At the RPBE+SOC level, Si$_{2}$CGe (space group No. 8) shows a calculated bandgap of 0.00 eV.
At the LDA level, ilmenite-type MgSnO3 (space group R-3) shows a mean atomic volume of 11.0 A^3/atom.
According to WC, Mg$_{2}$CdZnO$_{4}$ (space group No. 123) (-1% biaxial strain in the (100) plane) has an E(ε) − E(0) of 1.892 meV/atom and a half-trace of the in-plane stress tensor (compression negative) of -2.794 GPa.
At the PET-MAD-S 1.6 (machine-learned potential) level, AuScGa2 (space group Fm-3m) shows a lowest q = 0 optical phonon frequency ν$_{opt}$ (minus sign if imaginary) of 95.96 cm⁻¹.
At the HSE06@PBE level, SnGe$_{2}$SeTe$_{2}$ (space group No. 156) (+0.75% biaxial strain in the (0001) plane) shows a calculated minimum direct band gap of 0.508 eV.
According to PBE+U, Na$_{2}$Li$_{2}$MnO$_{4}$ (space group No. 63) has an enthalpy of formation of -1.80 eV per atom.
According to rigid-ion Morse (force field), ZrTi3O8 (space group P2) (-0.8% uniaxial strain along [001]) has an E(ε) − E(0) of 0.702 meV/atom and a uniaxial stress (tension positive) of -2.531 GPa.
At the PBEsol level, a nanosheet of Ga$_{2}$Te$_{2}$ClI (+0.75% biaxial strain in its plane) shows a mean nearest-neighbour (NN) spacing of 2.465 angstrom, a vertical height h between the lowest and highest atoms of 5.548 angstrom, a shortest Ga–X distance (X in the first shell) of 2.207 angstrom and a longest Ga–X distance (X = first-shell neighbor) of 2.663 angstrom.
According to PBE+D3(BJ), MoVS$_{2}$Se$_{2}$ (space group No. 156) has an enthalpy of formation of -0.83 eV per atom.
According to PBE, LaBiFe$_{2}$O$_{6}$ (space group No. 146) has a mean atomic volume of 12.6 A^3/atom.
According to PBEsol, Li2BiNbO6 (space group Amm2) (remark: doubtful) has a hole effective mass (harmonic mean over directions) of 3.219 m_e.
At the PBE level, Mo$_{4}$Re (space group No. 12) (+1% biaxial strain in the (001) plane, other dimensions held) shows a density of electronic states g(E) within roughly 0.2 eV on either side of the Fermi level of 0.837 states/eV per atom.